First-principles data

Hf3 N4 Ta4 Zr1 (I4mm) was studied in optB86b-vdW, where its theoretical band gap equals 0.0 eV.